Relaxed structures from a DFT study of these cases:
- interstitial N in CuAl (C2/m)
- N at a vacancy of Cu near Cu on Al's site in CuAl (C2/m)
- interstitial N next to a vacancy of Al in CuAl (C2/m)
- interstitial N next to a vacancy of Cu in CuAl (C2/m)
- off-center N on Cu's site in CuAl (C2/m)

They can include metastable forms and reference structures, such as a clean host or a free molecule. Learned potentials proposed many of the starting structures, and made any amorphous part.

A periodic cell (Al119Cu120N), relaxed in r2SCAN:
240
Lattice="-8.0556 -12.1939 -5.623 -8.0556 12.1939 -5.623 15.8991 0 -5.6252" pbc="T T T"
Cu -2.399 -0.013 -15.62
Al -0.165 -0.003 -14.312
Al -2.074 -2.042 -14.209
Al 3.812 -4.066 -14.053
Al -2.181 2.028 -14.068
Al 3.8 4.048 -14.055
Al -4.178 -0.027 -13.881
Al 1.787 2.028 -13.859
Al 1.792 -2.04 -13.844
Cu 5.697 -8.104 -12.601
Cu -1.939 -4.063 -12.552
Cu 5.698 -4.06 -12.599
Cu -0.301 -2.035 -12.597
Cu -6.27 0.001 -12.615
Cu -1.934 -0.009 -12.563
Cu 5.695 -0.008 -12.605
Cu -0.298 2.027 -12.607
Cu 5.691 4.041 -12.597
Cu -0.297 6.098 -12.596
Cu 4 6.053 -12.552
Cu 4.053 -6.092 -12.52
Cu -7.92 -2.029 -12.541
Cu 4.053 -2.033 -12.522
Cu -7.921 2.033 -12.536
Cu 4.041 2.015 -12.537
Cu -1.945 4.063 -12.542
Cu 5.61 7.992 -12.524
Al 6.38 -10.126 -11.253
Al 0.403 -8.131 -11.275
Al 6.388 -6.088 -11.266
Cu -4.127 -4.059 -11.265
Al 0.397 -4.066 -11.276
Cu -10.119 -2.026 -11.256
Al -5.581 -2.031 -11.288
Al -2.666 -2.033 -11.271
Al 6.388 -2.035 -11.265
Al -11.568 0.001 -11.286
Cu -4.126 -0.006 -11.274
Al 0.396 -0.004 -11.284
Al -5.581 2.029 -11.281
Cu 1.85 2.025 -11.256
Al 6.383 2.015 -11.269
Al 0.397 4.06 -11.279
Al 6.383 6.061 -11.257
Al 0.415 8.133 -11.278
Al 3.325 8.132 -11.252
Cu 7.844 -12.103 -11.245
Al 3.304 -8.124 -11.218
Al -2.677 -6.095 -11.229
Cu 1.851 -6.097 -11.245
Al 3.302 -4.064 -11.217
Cu 7.84 -4.067 -11.246
Cu 1.851 -2.036 -11.245
Al -8.668 0.002 -11.231
Al 3.3 -0.008 -11.224
Cu 7.839 -0.007 -11.245
Cu -10.117 2.033 -11.248
Al -2.677 2.027 -11.236
Al 3.296 4.048 -11.218
Cu 7.84 4.037 -11.241
Cu -4.134 4.063 -11.246
Al -2.687 6.097 -11.224
Cu 1.848 6.096 -11.248
Cu 7.827 8.044 -11.176
Cu 5.644 -8.114 -9.956
Cu -0.341 -6.094 -9.967
Cu -6.324 -4.056 -9.977
Cu 5.641 -4.061 -9.959
Cu -12.312 -2.038 -9.968
Cu -0.337 -2.033 -9.965
Cu -6.327 -0.002 -9.982
Cu 5.638 -0.007 -9.961
Cu -12.317 2.031 -9.968
Cu -0.339 2.026 -9.971
Cu 5.643 4.047 -9.957
Cu -6.322 4.053 -9.958
Cu -0.341 6.099 -9.974
Cu 5.63 8.122 -9.976
Cu 3.997 -10.154 -9.907
Cu -1.98 -8.125 -9.906
Cu -7.969 -6.083 -9.895
Cu 3.992 -6.091 -9.887
Cu -1.985 -4.062 -9.91
Cu -7.976 -2.027 -9.901
Cu 3.996 -2.033 -9.887
Cu -13.975 -0.011 -9.922
Cu -1.987 -0.003 -9.915
Cu -7.974 2.027 -9.896
Cu 3.992 2.017 -9.891
Cu -1.981 4.06 -9.912
Cu -7.968 6.06 -9.888
Cu 3.993 6.082 -9.912
Cu -1.998 8.129 -9.893
Cu 3.999 10.156 -9.916
Al 1.916 -10.164 -8.657
Al 7.903 -8.12 -8.651
Al -10.068 -6.083 -8.653
Al -4.074 -4.058 -8.658
Al -10.067 -2.035 -8.653
Al -4.077 -0.002 -8.664
Al -10.068 2.018 -8.654
Al 1.904 2.031 -8.653
Al -4.061 4.047 -8.65
Al 1.913 6.099 -8.659
Al 7.894 8.117 -8.662
Al -4.107 8.166 -8.661
Al 1.909 10.164 -8.672
Al -4.06 -8.109 -8.647
Al 1.903 -6.091 -8.642
Al 7.903 -4.05 -8.649
Al 1.909 -2.034 -8.638
Al 7.9 -0.013 -8.649
Al 7.904 4.053 -8.648
Al -10.084 6.052 -8.637
Al -0.102 -8.128 -8.438
Al -6.083 -6.079 -8.439
Al 5.88 -6.088 -8.433
Al -0.119 -4.063 -8.423
Al -6.093 -2.03 -8.445
Al 5.882 -2.033 -8.427
Al -12.092 -0.011 -8.444
Al -0.11 0 -8.438
Al -6.089 2.018 -8.438
Al 5.881 2.019 -8.433
Al -0.103 4.065 -8.443
Al 11.856 4.077 -8.427
Al -6.053 6.078 -8.43
Al 5.867 6.093 -8.437
Al -0.107 8.133 -8.444
Al -2.117 -10.159 -8.226
Al -8.1 -8.1 -8.216
Al 3.858 -8.123 -8.217
Al -2.115 -6.091 -8.216
Al 9.849 -6.075 -8.224
Al -8.105 -4.058 -8.219
Al 3.858 -4.061 -8.207
Al -2.128 -2.028 -8.239
Al 9.904 -2.027 -8.204
Al -8.106 -0.006 -8.218
Al 3.858 -0.007 -8.2
Al -2.119 2.026 -8.229
Al 9.862 1.997 -8.218
Al -8.105 4.048 -8.207
Al 3.861 4.054 -8.22
Al -2.111 6.1 -8.234
Al 9.855 6.098 -8.222
Al 3.871 8.151 -8.245
Al -2.132 10.163 -8.214
Al -8.095 7.916 -8.133
Cu -4.197 -10.144 -6.971
Cu 1.772 -8.121 -6.966
Cu -4.203 -6.083 -6.969
Cu -4.212 -2.028 -6.992
Cu 7.779 -2.032 -6.981
Cu -4.208 2.02 -6.977
Cu 7.762 2.027 -6.972
Cu 1.777 4.065 -6.978
Cu -4.158 6.036 -6.977
Cu 7.761 6.096 -6.981
Cu 1.783 8.131 -6.991
N -7.698 9.512 -7.028
Cu -4.251 10.156 -6.98
Cu -5.846 -8.099 -6.907
Cu 0.126 -6.085 -6.891
Cu -5.855 -4.054 -6.9
Cu 1.761 -4.056 -6.949
Cu 6.117 -4.06 -6.897
Cu 0.108 -2.029 -6.917
Cu 12.203 -2.037 -6.918
Cu -5.855 -0.01 -6.898
Cu 1.759 -0.011 -6.947
Cu 6.114 -0.007 -6.894
Cu 13.741 0.095 -6.917
Cu 0.13 2.032 -6.912
Cu 12.094 2.051 -6.923
Cu -5.849 4.036 -6.905
Cu 6.114 4.062 -6.917
Cu 0.135 6.101 -6.915
Cu -5.692 8 -6.799
Al -3.511 -4.055 -5.652
Al 8.472 -0.004 -5.651
Al 2.477 6.104 -5.661
Al -6.584 -10.13 -5.616
Cu -8.054 -8.12 -5.623
Al -3.513 -8.121 -5.638
Al -0.611 -8.137 -5.607
Al -6.598 -6.086 -5.595
Cu -2.059 -6.093 -5.609
Al 2.468 -6.093 -5.633
Cu 3.909 -4.059 -5.617
Al -6.623 -2.033 -5.595
Cu -2.082 -2.027 -5.634
Al 2.431 -2.035 -5.591
Al 5.359 -2.033 -5.589
Cu 9.925 -2.032 -5.639
Al -3.51 -0.003 -5.649
Al -0.632 0.017 -5.59
Cu 3.904 -0.008 -5.598
Al 11.399 -0.012 -5.629
Al -6.603 2.017 -5.592
Cu -2.065 2.046 -5.641
Al 2.462 2.031 -5.647
Al 5.37 2.03 -5.597
Cu 9.917 2.023 -5.631
Al -3.509 4.053 -5.633
Al -0.605 4.075 -5.61
Cu 3.924 4.064 -5.624
Al -6.606 6.054 -5.599
Cu -2.048 6.091 -5.622
Al -3.466 8.126 -5.631
Al -0.602 8.135 -5.609
Al -6.599 10.163 -5.588
Al -0.627 -4.047 -5.539
Cu -4.314 -2.029 -4.401
Cu -5.909 -8.119 -4.277
Cu -4.261 -6.092 -4.329
Cu -5.904 -4.065 -4.262
Cu 1.698 -4.057 -4.308
Cu 0.029 -1.985 -4.327
Cu 7.705 -2.033 -4.348
Cu -5.902 0 -4.257
Cu 1.715 -0.003 -4.284
Cu 6.064 0.001 -4.272
Cu -4.267 2.029 -4.339
Cu 7.721 2.032 -4.344
Cu 0.086 2.08 -4.284
Cu -5.909 4.054 -4.273
Cu 1.736 4.086 -4.347
Cu -4.257 6.093 -4.349
Cu -5.905 8.125 -4.265
Al 3.973 -0.015 -3.016
Al -2.035 2.107 -3.048
Al -3.941 -4.002 -2.863
Al -3.925 -0.057 -2.862
Al 7.949 0 -2.819
Al 2.003 2.073 -2.832
Al 1.754 -2.067 -2.67
Al -0.073 0.246 -2.595
Al -1.334 -2.029 -2.082
Cu 2.212 0.043 -1.292

A periodic cell (Al120Cu119N), relaxed in r2SCAN:
240
Lattice="-8.0556 -12.1939 -5.623 -8.0556 12.1939 -5.623 15.8991 0 -5.6252" pbc="T T T"
Cu -2.497 -0.103 -15.73
N -0.839 1.2 -15.613
Al -0.083 -0.009 -14.366
Al -1.979 2.004 -14.243
Al -2.138 -2.023 -14.114
Al 1.816 -2.044 -13.866
Al -4.139 0.048 -13.852
Al 1.84 2.018 -13.776
Cu 5.673 -8.111 -12.607
Cu -0.295 -6.092 -12.602
Cu 5.704 -4.072 -12.595
Cu -0.283 -2.032 -12.614
Cu -6.256 0.001 -12.616
Cu -1.893 0.016 -12.571
Cu 5.729 0 -12.586
Cu -1.925 4.05 -12.58
Cu 5.697 4.063 -12.607
Cu -0.294 6.108 -12.596
Cu 5.68 8.118 -12.606
Cu 4.041 -6.093 -12.531
Cu -1.936 -4.058 -12.549
Cu -7.915 -2.031 -12.534
Cu 4.074 -2.04 -12.518
Cu -7.912 2.031 -12.53
Cu -0.286 2.046 -12.532
Cu 4.077 2.03 -12.51
Cu 4.046 6.086 -12.541
Al 6.235 -10.174 -11.372
Al 6.424 10.176 -11.359
Al 0.391 -8.124 -11.27
Al 6.391 -6.096 -11.272
Cu -4.127 -4.063 -11.254
Al 0.398 -4.062 -11.271
Al -5.573 -2.031 -11.278
Al -2.667 -2.023 -11.258
Cu 1.854 -2.022 -11.271
Al 6.399 -2.036 -11.257
Al -11.542 -0.008 -11.264
Cu -4.114 0.005 -11.266
Al 0.408 0.004 -11.266
Al -5.571 2.032 -11.288
Al -2.654 2.028 -11.258
Al 6.403 2.039 -11.257
Cu -4.114 4.056 -11.28
Al 0.405 4.076 -11.255
Al 6.391 6.101 -11.279
Al 0.399 8.132 -11.272
Al 3.29 -8.127 -11.221
Al -2.683 -6.096 -11.222
Cu 1.845 -6.094 -11.248
Al 3.297 -4.062 -11.225
Cu -10.102 -2.041 -11.248
Al -8.658 -0.002 -11.222
Al 3.316 0.001 -11.219
Cu -10.11 2.029 -11.241
Cu 1.865 2.035 -11.212
Al 3.309 4.065 -11.223
Al -2.674 6.095 -11.226
Cu 1.854 6.099 -11.246
Al 3.305 8.123 -11.234
Cu 5.621 -8.099 -9.968
Cu -0.348 -6.094 -9.96
Cu -6.319 -4.071 -9.964
Cu 5.638 -4.057 -9.965
Cu -0.339 -2.031 -9.968
Cu -6.315 0 -9.977
Cu 5.644 0.003 -9.96
Cu -12.338 2.011 -9.978
Cu -6.315 4.065 -9.973
Cu 5.644 4.065 -9.966
Cu -0.34 6.102 -9.958
Cu 5.64 8.12 -9.984
Cu 3.991 -10.149 -9.893
Cu -2.001 -8.129 -9.884
Cu 3.988 -6.088 -9.898
Cu -1.985 -4.055 -9.907
Cu -12.264 -2.062 -9.948
Cu -7.96 -2.036 -9.902
Cu 3.992 -2.031 -9.892
Cu -13.829 -0.072 -9.878
Cu -1.974 0.002 -9.918
Cu -7.966 2.033 -9.9
Cu -0.334 2.034 -9.944
Cu 3.999 2.034 -9.883
Cu -1.978 4.061 -9.911
Cu 3.998 6.095 -9.898
Cu -1.992 8.134 -9.889
Cu 3.99 10.145 -9.914
Al 1.904 -10.157 -8.661
Al -10.071 -6.089 -8.654
Al -4.075 -4.074 -8.655
Al 7.888 -4.062 -8.652
Al 1.902 -2.025 -8.651
Al -4.067 -0.002 -8.664
Al -10.053 2.04 -8.65
Al -4.07 4.069 -8.667
Al 7.889 4.066 -8.653
Al -10.071 6.085 -8.658
Al 7.907 8.118 -8.663
Al 1.921 10.181 -8.653
Al -4.098 -8.159 -8.618
Al 7.925 -8.05 -8.649
Al 1.903 -6.095 -8.648
Al -10.036 -2.048 -8.637
Al 7.884 -0.002 -8.649
Al 1.916 2.031 -8.625
Al 1.912 6.095 -8.648
Al -4.083 8.147 -8.642
Al -0.105 -12.19 -8.433
Al -0.108 -8.128 -8.435
Al -6.096 -6.118 -8.42
Al 5.864 -6.083 -8.43
Al -12.076 -4.073 -8.435
Al -0.109 -4.065 -8.432
Al -6.084 -2.037 -8.443
Al 5.871 -2.027 -8.428
Al -12.018 -0.007 -8.41
Al -0.111 -0.003 -8.422
Al -6.083 2.033 -8.447
Al 5.873 2.034 -8.425
Al -12.096 4.048 -8.443
Al -0.106 4.066 -8.426
Al -6.091 6.102 -8.436
Al 5.877 6.096 -8.438
Al -0.102 8.132 -8.436
Al -2.117 -10.163 -8.211
Al -8.134 -8.128 -8.215
Al 3.863 -8.143 -8.235
Al -2.129 -6.101 -8.218
Al 9.857 -6.095 -8.224
Al -8.102 -4.071 -8.219
Al 3.854 -4.06 -8.217
Al -2.12 -2.036 -8.225
Al 9.832 -2.046 -8.239
Al -8.094 0.001 -8.227
Al 3.863 0 -8.208
Al -2.124 2.034 -8.226
Al 9.826 2.033 -8.242
Al -8.102 4.064 -8.224
Al 3.865 4.068 -8.207
Al -2.12 6.104 -8.22
Al 9.852 6.096 -8.225
Al -8.123 8.123 -8.22
Al 3.873 8.139 -8.229
Al -2.126 10.169 -8.212
Cu -4.192 -10.171 -6.972
Cu 1.776 -8.125 -6.975
Cu -4.214 -6.104 -6.97
Cu 1.769 -4.056 -6.96
Cu -4.207 -2.038 -6.984
Cu 7.755 -2.029 -6.972
Cu 1.773 0 -6.962
Cu 13.685 -0.037 -7.036
Cu -4.208 2.031 -6.981
Cu 7.754 2.035 -6.972
Cu 1.775 4.059 -6.957
Cu -4.208 6.096 -6.978
Cu 1.785 8.132 -6.979
Cu -4.214 10.169 -6.954
Cu -5.875 -8.185 -6.857
Cu 0.122 -6.094 -6.906
Cu -5.858 -4.078 -6.907
Cu 6.109 -4.058 -6.901
Cu 0.128 -2.031 -6.898
Cu 12.073 -2.049 -6.933
Cu -5.853 -0.002 -6.92
Cu 6.108 0.002 -6.892
Cu 0.124 2.028 -6.897
Cu 12.049 2.029 -6.948
Cu -5.852 4.069 -6.915
Cu 6.11 4.067 -6.897
Cu 0.133 6.095 -6.905
Cu -5.856 8.145 -6.896
Cu -8.079 -8.136 -5.654
Al 2.475 -6.096 -5.651
Al -3.515 -4.072 -5.657
Al -3.522 -0.005 -5.657
Al -3.517 4.062 -5.652
Al -3.509 8.125 -5.654
Al -3.532 -8.146 -5.646
Al -0.615 -8.131 -5.601
Al -6.609 -6.125 -5.595
Cu -2.073 -6.109 -5.621
Cu -8.056 -4.074 -5.624
Al -0.618 -4.066 -5.595
Cu 3.916 -4.06 -5.614
Al -6.611 -2.041 -5.621
Cu -2.069 -2.035 -5.62
Al 2.457 -2.024 -5.614
Al 5.364 -2.028 -5.588
Cu 9.901 -2.033 -5.63
Cu -8.053 -0.002 -5.627
Al -0.619 -0.002 -5.575
Cu 3.908 0.003 -5.599
Al 8.446 0.002 -5.647
Al 11.331 0.006 -5.626
Al -6.608 2.038 -5.62
Cu -2.069 2.029 -5.62
Al 2.452 2.027 -5.602
Al 5.362 2.033 -5.589
Cu 9.892 2.039 -5.626
Cu -8.057 4.076 -5.631
Al -0.613 4.062 -5.594
Cu 3.91 4.06 -5.598
Al -6.605 6.108 -5.608
Cu -2.063 6.096 -5.625
Al 2.466 6.093 -5.64
Al -0.601 8.124 -5.599
Cu -8.055 8.162 -5.632
Al -6.666 10.233 -5.564
Al -6.983 -10.397 -5.277
Cu -4.291 -2.05 -4.37
Cu -4.279 2.029 -4.356
Cu -5.936 -8.213 -4.29
Cu -4.272 -6.111 -4.347
Cu 0.082 -6.1 -4.276
Cu -5.922 -4.082 -4.281
Cu 1.725 -4.057 -4.318
Cu 0.078 -2.032 -4.263
Cu 7.712 -2.029 -4.337
Cu -5.934 -0.003 -4.292
Cu 1.693 0.006 -4.314
Cu 6.05 0 -4.254
Cu 0.078 2.03 -4.264
Cu 7.699 2.033 -4.342
Cu -5.919 4.07 -4.281
Cu 1.718 4.051 -4.306
Cu -4.265 6.094 -4.346
Cu 0.083 6.091 -4.268
Cu -5.899 8.135 -4.287
Al -2.025 -2.031 -3.038
Al 3.946 0.014 -2.993
Al -2.011 1.992 -3.024
Al -4.034 -4.076 -2.83
Al -4.076 -0.018 -2.846
Al -4.04 4.064 -2.822
Al 1.925 -1.994 -2.749
Al 1.866 2.001 -2.68
Al -0.045 -0.018 -2.451
Cu 2.178 0.049 -1.162

A periodic cell (Al120Cu119N), relaxed in r2SCAN:
240
Lattice="-8.0556 -12.1939 -5.623 -8.0556 12.1939 -5.623 15.8991 0 -5.6252" pbc="T T T"
Cu -2.419 -0.002 -15.607
Al -0.165 0 -14.28
Al -2.18 -2.031 -14.075
Al -2.173 2.03 -14.06
Al 1.79 -2.034 -13.849
Al -4.188 0 -13.843
Al 1.797 2.029 -13.843
Cu 5.715 -8.122 -12.591
Cu -0.295 -6.079 -12.596
Cu 5.695 -4.073 -12.607
Cu -0.301 -2.026 -12.602
Cu -6.277 0.001 -12.588
Cu 5.669 -0.017 -12.614
Cu -0.295 2.026 -12.595
Cu 5.717 4.035 -12.586
Cu -0.291 6.078 -12.599
Cu 5.704 8.108 -12.591
Cu 4.062 -6.088 -12.526
Cu -1.944 -4.053 -12.528
Cu -7.927 -2.028 -12.535
Cu 4.033 -2.04 -12.542
Cu -1.945 -0.001 -12.528
Cu -7.936 2.034 -12.54
Cu 4.051 2.023 -12.529
Cu -1.936 4.057 -12.513
Cu 4.07 6.075 -12.522
Al 6.366 -10.181 -11.304
Al 6.403 -6.1 -11.265
Al 0.397 -4.054 -11.272
Al 6.376 -2.054 -11.287
Cu -10.122 -2.029 -11.254
Al -5.591 -2.027 -11.26
Al -11.575 -0.002 -11.28
Al 0.399 -0.001 -11.267
Al 6.432 1.986 -11.283
Al 0.408 4.058 -11.268
Al 6.423 6.064 -11.259
Al 0.405 8.129 -11.298
Al 3.311 8.142 -11.284
Al 6.349 10.174 -11.323
Al 0.41 -8.094 -11.237
Al 3.316 -8.13 -11.243
Cu 7.841 -8.146 -11.246
Al -2.691 -6.078 -11.208
Cu 1.858 -6.086 -11.248
Cu -4.136 -4.054 -11.244
Al 3.305 -4.061 -11.226
Al -2.683 -2.026 -11.218
Cu 1.851 -2.03 -11.248
Al -8.663 0 -11.221
Cu -4.137 0.002 -11.23
Al 3.316 -0.004 -11.217
Cu -10.122 2.027 -11.246
Al -5.596 2.03 -11.245
Al -2.683 2.028 -11.214
Cu 1.858 2.024 -11.247
Cu 7.888 3.969 -11.212
Cu -4.135 4.059 -11.226
Al 3.306 4.056 -11.219
Al -2.681 6.092 -11.211
Cu 1.858 6.098 -11.25
Cu 5.646 -8.138 -9.97
Cu -0.344 -6.078 -9.954
Cu -6.324 -4.057 -9.96
Cu 5.644 -4.075 -9.975
Cu -12.33 -2.033 -9.979
Cu -0.345 -2.028 -9.956
Cu -12.325 2.023 -9.972
Cu -0.341 2.033 -9.956
Cu -6.332 4.063 -9.964
Cu 5.649 4.053 -9.976
Cu -0.339 6.095 -9.964
Cu 5.641 8.131 -9.983
Cu 4.003 -10.156 -9.891
Cu -1.977 -8.129 -9.909
Cu 4 -6.101 -9.899
Cu -1.995 -4.052 -9.881
Cu -7.976 -2.035 -9.896
Cu 4.008 -2.032 -9.903
Cu -13.976 -0.006 -9.902
Cu -6.318 -0.001 -9.927
Cu -1.995 0.002 -9.882
Cu 5.699 -0.01 -9.947
Cu -7.972 2.03 -9.892
Cu 4.026 2.024 -9.896
Cu -2.002 4.056 -9.873
Cu -7.966 6.09 -9.889
Cu 4.003 6.102 -9.911
Cu -1.981 8.137 -9.905
Cu 3.998 10.167 -9.931
N 9.627 0.838 -8.976
Al 8.06 -0.163 -8.79
Al -4.072 -8.128 -8.653
Al 7.895 -8.136 -8.651
Al -10.055 -6.076 -8.656
Al 7.865 -4.153 -8.687
Al -10.079 -2.046 -8.661
Al 1.92 -2.022 -8.651
Al -10.072 2.029 -8.655
Al 1.925 2.027 -8.661
Al 7.865 4.138 -8.65
Al 1.921 6.096 -8.656
Al -4.073 8.127 -8.655
Al 7.891 8.137 -8.656
Al 1.917 10.169 -8.654
Al 1.927 -10.155 -8.613
Al 1.913 -6.1 -8.648
Al -4.085 -4.051 -8.635
Al -4.079 -0.002 -8.616
Al 11.348 0.071 -8.606
Al -4.1 4.051 -8.621
Al -10.045 6.054 -8.639
Al 5.949 2.037 -8.457
Al -0.114 -8.11 -8.411
Al -6.089 -6.095 -8.435
Al 5.868 -6.116 -8.425
Al -12.089 -4.061 -8.441
Al -0.101 -4.058 -8.432
Al 5.884 -2.058 -8.442
Al -6.107 -2.038 -8.405
Al -12.095 -0.006 -8.445
Al -0.101 -0.001 -8.433
Al -6.124 2.037 -8.377
Al -12.077 4.046 -8.429
Al -0.104 4.065 -8.434
Al -6.096 6.081 -8.418
Al 5.863 6.109 -8.429
Al -0.095 8.137 -8.449
Al -0.105 12.187 -8.433
Al -8.144 -0.009 -8.256
Al -2.14 -10.166 -8.21
Al -8.105 -8.124 -8.226
Al 3.87 -8.132 -8.212
Al -2.121 -6.079 -8.212
Al 9.872 -6.115 -8.208
Al -8.108 -4.063 -8.216
Al 3.866 -4.065 -8.222
Al 9.858 -2.363 -8.168
Al -2.131 -2.029 -8.198
Al 3.895 0.008 -8.222
Al -2.138 2.025 -8.208
Al -8.082 4.044 -8.182
Al 3.875 4.055 -8.224
Al -2.119 6.103 -8.221
Al 9.864 6.107 -8.218
Al -8.115 8.131 -8.228
Al 3.862 8.14 -8.234
Al -2.121 10.16 -8.231
Al 9.824 2.389 -7.978
Cu 13.639 0.001 -7.05
Cu -4.223 -10.166 -6.974
Cu 1.782 -8.127 -6.965
Cu -4.208 -6.104 -6.974
Cu 1.78 -4.064 -6.97
Cu 7.784 -2.021 -7.007
Cu 12.051 -1.985 -7.022
Cu 1.793 -0.003 -6.981
Cu 6.195 0.015 -6.986
Cu 1.785 4.069 -6.982
Cu -4.209 6.11 -6.976
Cu 1.78 8.139 -6.979
Cu -4.214 10.164 -6.983
Cu -5.858 -8.137 -6.908
Cu 0.136 -6.094 -6.897
Cu -5.863 -4.058 -6.889
Cu 6.122 -4.072 -6.907
Cu -4.231 -2.012 -6.921
Cu 0.138 -2.033 -6.907
Cu -5.889 -0.001 -6.918
Cu -4.245 1.997 -6.893
Cu 0.155 2.032 -6.921
Cu 12.103 2.036 -6.947
Cu 6.08 4.105 -6.897
Cu 0.14 6.109 -6.921
Cu -5.862 8.124 -6.907
Cu 7.667 2.118 -6.81
Cu -5.851 4.023 -6.847
Al -3.512 -8.141 -5.651
Al -3.51 -4.07 -5.651
Cu -8.09 -0.079 -5.739
Cu -2.008 2.044 -5.667
Al 2.479 2.031 -5.652
Al -3.468 4.104 -5.696
Al 2.465 6.106 -5.651
Al -3.513 8.139 -5.653
Al -6.616 -10.173 -5.602
Al -0.609 -8.134 -5.584
Al -6.612 -6.117 -5.614
Cu -2.059 -6.104 -5.617
Al 2.479 -6.096 -5.642
Cu -8.046 -4.064 -5.636
Al -0.608 -4.067 -5.596
Cu 3.932 -4.059 -5.628
Cu -2.063 -2.033 -5.619
Al 2.479 -2.031 -5.646
Al 5.4 -2.018 -5.625
Cu 9.909 -2.02 -5.624
Al -3.526 0.005 -5.554
Al -0.612 -0.004 -5.602
Cu 3.938 -0.002 -5.639
Al 8.449 0.02 -5.645
Al 11.368 0.018 -5.626
Cu 15.877 -0.008 -5.635
Al 5.353 2.032 -5.605
Al -0.584 4.078 -5.608
Cu 3.914 4.075 -5.615
Al -6.611 6.075 -5.59
Cu -2.048 6.12 -5.631
Cu -8.062 8.119 -5.628
Al -0.603 8.138 -5.608
Al -6.624 10.159 -5.604
Al -6.552 -1.975 -5.471
Cu 9.899 2.044 -5.54
Al -6.483 1.695 -5.116
Cu 7.722 -2.027 -4.357
Cu -4.262 6.114 -4.356
Cu -5.911 -8.145 -4.272
Cu -4.255 -6.132 -4.35
Cu -5.899 -4.126 -4.289
Cu 1.739 -4.072 -4.336
Cu -4.254 -2.049 -4.278
Cu 0.086 -2.039 -4.281
Cu 1.72 -0.003 -4.338
Cu 6.071 0.008 -4.286
Cu 0.092 2.036 -4.283
Cu 7.716 2.046 -4.265
Cu -4.066 2.173 -4.344
Cu -5.892 4.068 -4.262
Cu 1.735 4.069 -4.341
Cu 0.089 6.106 -4.277
Cu -5.918 8.133 -4.28
Al -2.009 -2.026 -3.042
Al 3.972 -0.003 -3.039
Al -1.996 2.009 -3.025
Al -3.961 -4.126 -2.853
Al 1.955 -2.035 -2.813
Al 1.957 2.027 -2.816
Al -3.963 4.11 -2.84
Al -0.094 -0.005 -2.596
Cu 2.18 -0.006 -1.288
